Computed values

1. amorphous SiO$_{2}$ with 4.1×10¹⁴ OH/cm², reaction O-H* + Ru(tmm)(CO)3 → O-Ru(CO)3(tmm·H)* (Ru(tmm)(CO)3 = tricarbonyl(trimethylenemethane)ruthenium) at a full inhibitor layer of benzotriazole (bound by benzotriazole + OH* → C6H4N3* + H2O; 2.1 per nm²), less one molecule per cell,, 1.45 nm² supercell, gas pressure 10 Pa: transition-state theory on optB88-vdW//r²SCAN+rVV10 (remark: not checked against measurements; a lower path may exist; one patch of a glass that a learned potential made; the reference layer relaxed to a lower form; the slab has a lower form; with estimated vibrations) E$_{a}$(from adsorbed state, 250 °C) in the Arrhenius rate law 1.49 eV, log10 of the first-order rate constant for reaction of the adsorbed species, in s⁻¹, at 250 °C -1.3, log10(k$_{rev}$/s⁻¹) at 250 °C -0.3, log10 of the forward rate per site in s⁻¹ at 250 °C, ignoring the reverse reaction -6.7